DFT results

r2SCAN meta-GGA run on Na2TaNbO6 [Fm-3m], at 12 GPa finished: enthalpy relative to the Pmm2 structure = 2.56 meV/atom